Computed values

With HSE06 on r2SCAN geometries, we obtain for interstitially incorporated Cu in amorphous Y$_2$O$_3$ (q = -1, E$_F$ = E$_g$/2 above the VBM, average of the lowest-energy sites of all cells) (remark: not checked against measurements; a learned potential made the glass; charge or spin leaves the guest in some cells; the glass settled further in some cells) a solution energy with a gas-phase Cu atom as reference of -0.28 eV.